First-principles data

## hexatitanic acid (space group #12)
r2SCAN meta-GGA results
mean Bader atomic volume of titanium: 7.1 Å³
mean Bader atomic volume of oxygen: 15.0 Å³
mean Bader atomic volume of hydrogen: 2.2 Å³

## K3HgMn2Cl9 (space group #164)
r2SCAN+U+rVV10 results
mean Mn spin magnetic moment including the spin polarization it induces: 5 Bohr magnetons

## Li3Pd4Sb (space group I4/mmm)
r2SCAN meta-GGA results
reflectivity at 450 nm: 51 %
reflectivity at 550 nm: 55 %
reflectivity at 633 nm: 58 %
reflectivity at 650 nm: 58 %

## Ba2Au2HgH6 (space group #12)
r2SCAN meta-GGA results
mean Bader atomic volume of barium: 27.6 Å³
mean Bader atomic volume of gold: 28.6 Å³
mean Bader atomic volume of mercury: 34.3 Å³
mean Bader atomic volume of hydrogen: 8.3 Å³

## MnGa2Cl8 (space group #7)
r2SCAN+U+rVV10 results
TCW: -0.94 K

## Na3Tl3VCl8 (space group R-3m)
r2SCAN+U+rVV10 results
electron mass m* in the basal (ab) plane: 0.59 m0
effective mass of electrons along the crystallographic c axis: 0.77 m0

## Sr2Rh2Sn (space group #43)
r2SCAN meta-GGA results
V/N: 25 Å³ per atom

## VNi2P3 (space group Pmc21)
r2SCAN meta-GGA results
reflectivity at 450 nm: 46 %
reflectivity at 550 nm: 48 %
reflectivity at 633 nm: 49 %
reflectivity at 650 nm: 49 %

## Fr3FeBr5 (space group #72)
r2SCAN+U+rVV10 results
V/N: 40 Å³ per atom

## CsHo2Ag3Te5 (space group #63)
r2SCAN+rVV10 results
single-crystal elastic constant C11: 73.7 GPa
single-crystal elastic constant C12: 35.3 GPa
single-crystal elastic constant C13: 17.4 GPa
single-crystal elastic constant C22: 59.0 GPa
single-crystal elastic constant C23: 20.8 GPa
single-crystal elastic constant C33: 74.2 GPa

## YCoBC (space group #129)
r2SCAN meta-GGA results
N_4d(EF) of Y in states/(eV·Y atom): 0.19
N_3d(EF) of Co in states/(eV·Co atom): 1.47
N_2p(EF) of B in states/(eV·B atom): 0.14
N_2p(EF) of C in states/(eV·C atom): 0.21

## CsCuZrTe2S (space group #63)
r2SCAN+rVV10 results
principal component of the electric field gradient at the cesium site: 8.96 ×10²¹ V/m²
EFG asymmetry (Cs): 0.12
absolute value of the nuclear quadrupole coupling constant of cesium: 0.743 MHz
highest Cs NQR frequency: 0.159 MHz
principal component of the electric field gradient at the copper site: 3.16 ×10²¹ V/m²
EFG asymmetry (Cu): 0.81